Crystal	Symmetry	Functional	Energy of formation [eV/atom]
SrPd₂H₃	No. 139	DFT (r2SCAN)	-0.46
ZrBeAs	No. 129	DFT (r2SCAN)	-0.49
Mg₆Cd₂Ga	No. 189	DFT (r2SCAN)	-0.12
alpha-NaFeO2-type SrHfN2	R-3m	hybrid DFT (HSE06)	-1.43